With RPBE ΔSCF on r2SCAN+rVV10 geometries, we obtain for a surface Rh atom (bonded to 9 Rh, and to S of the adsorbate; 0.1 Å above the adsorbate-free surface's top heavy atom) beside reacted thiophene (rearranged) on Rh(111) (clean surface) (coverage 1.01 per nm²) (remark: its lab check passed, but had no case like this; other products may be lower) a Rh 3d5/2 core-electron binding energy (CEBE) from E_F on a scale anchored to one measured line of 307.11 eV and a Rh 3d5/2 binding energy shift relative to the substrate peak of -0.11 eV.